DFT results

formula; symmetry; functional; ΔHf [eV atom⁻¹]
BaWF8; Cmcm; r²SCAN; -3.30
AuLa3O6; P2_1/c, no. 14; r²SCAN; -2.80
Ag2O2Te; P2_1, no. 4; r2SCAN+rVV10; -0.62
S3Sr4; I-43d, no. 220; r²SCAN; -1.75
Fe2K2O9PV; C2/m, no. 12; r2SCAN+U; -2.23
GeMnO6Te; P-31c, no. 163; r2SCAN+U+rVV10; -1.67
RhSb3Zn3; C2/m, no. 12; r2SCAN+rVV10; -0.18
Be8FePd7; Fd-3m, no. 227; r²SCAN; -0.49
Ba2GaSe3; C2/m, no. 12; r²SCAN; -1.79
MoO5Y2; P4/m, no. 83; HSE06; -3.07
Cu4O4Ta; P1, no. 1; r²SCAN; -1.40
FSiSn; P2/c, no. 13; r2SCAN+rVV10; -1.32